First-principles data

Ti5Ru7 (P-3m1) / r2SCAN / density of states N(E) averaged over approximately E<sub>F</sub> ± 0.4 eV: 1.044 states/eV per atom
Ca3Mg7Ag4 (C2/m) / r2SCAN / density of states N(E) averaged over approximately E<sub>F</sub> ± 0.4 eV: 0.500 states/eV per atom
Nb2AlC MAX phase (P63/mmc), Ca substituting for Nb, 1 in 16 / HSE12+SOC / density of states N(E) averaged over approximately E<sub>F</sub> ± 0.4 eV: 0.260 states/eV per atom
Hf2RhAu3 (P4mm) / SCAN / density of states N(E) averaged over approximately E<sub>F</sub> ± 0.4 eV: 0.399 states/eV per atom
La<sub>2</sub>Pt<sub>3</sub>ScSi<sub>4</sub> (#115), neutral Pt<sub>i</sub>, simulation box of 30 atoms / v2-sregTM / density of states N(E) averaged over approximately E<sub>F</sub> ± 0.4 eV: 0.421 states/eV per atom
WMo3Cu2Al10 (Cmmm), neutral Al-on-Mo antisite (next to 12 Al), 32-atom cell / PBEsol / density of states N(E) averaged over approximately E<sub>F</sub> ± 0.4 eV: 0.289 states/eV per atom
La3Rh2CuIn3 (P31m), neutral In-on-La antisite, 27-atom cell / N12 / density of states N(E) averaged over approximately E<sub>F</sub> ± 0.4 eV: 0.651 states/eV per atom
InNi<sub>3</sub>Se<sub>2</sub>Sn (#166), Te<sub>Se</sub>, sublattice concentration 1/8 / rev-vdW-DF2 / density of states N(E) averaged over approximately E<sub>F</sub> ± 0.4 eV: 0.582 states/eV per atom
Sc5As4Se (C2/m) / r²SCAN+SOC / density of states N(E) averaged over approximately E<sub>F</sub> ± 0.4 eV: 0.224 states/eV per atom
CaO<sub>6</sub>Sr<sub>2</sub>Ta (#14), Y<sub>Ca</sub>, sublattice concentration 1/4 / HSE06 / density of states N(E) averaged over approximately E<sub>F</sub> ± 0.4 eV: 0.623 states/eV per atom
CoIrRu (#107) / LDA / density of states N(E) averaged over approximately E<sub>F</sub> ± 0.4 eV: 1.350 states/eV per atom / spin polarization ratio near the Fermi energy: -1.29 % / maximum spin magnetic moment on a single atom: 0.590 μB
CaIrPtSi<sub>2</sub> (#129), neutral Si<sub>i</sub>, simulation box of 30 atoms / HSE06 / density of states N(E) averaged over approximately E<sub>F</sub> ± 0.4 eV: 0.233 states/eV per atom
Cd<sub>3</sub>Ga<sub>4</sub>PtSr<sub>2</sub> (#115) / MS1 / density of states N(E) averaged over approximately E<sub>F</sub> ± 0.4 eV: 0.409 states/eV per atom
Ga<sub>3</sub>Zn<sub>7</sub> (#2) / r²SCAN+SOC / density of states N(E) averaged over approximately E<sub>F</sub> ± 0.4 eV: 0.239 states/eV per atom
MnPd<sub>2</sub>Te<sub>4</sub> (#141), Sb<sub>Te</sub>, sublattice concentration 1/16 / HSE06 / density of states N(E) averaged over approximately E<sub>F</sub> ± 0.4 eV: 0.453 states/eV per atom / spin polarization ratio near the Fermi energy: -11.31 % / total magnetic moment per cell: 13.19 μB / maximum spin magnetic moment on a single atom: 4.082 μB
Ca<sub>2</sub>PdSrY (#10), Au<sub>Pd</sub>, sublattice concentration 1/6 / PBEsol / density of states N(E) averaged over approximately E<sub>F</sub> ± 0.4 eV: 0.918 states/eV per atom